formula; system; method; remark; minimum bond distance r_min(In–O) [Å]; maximum bond distance r_max(In–O) [Å]; surface–adsorbate In–C bond length [Å]
clean surface of InGaZnO₄ in the amorphous phase; "surface In atom (bonded to 3 O, and to C of the adsorbate; 0.5 Å below the adsorbate-free surface's top heavy atom) beside reacted ZnEt2 (split into C2H5Zn (on O) and C2H5 (on In)), adsorbed at a surface density of 0.86 × 10¹⁴ per cm²"; r²SCAN+rVV10; "one small patch, and a learned potential made the glass; other products may be lower"; 2.08; 2.11; 2.16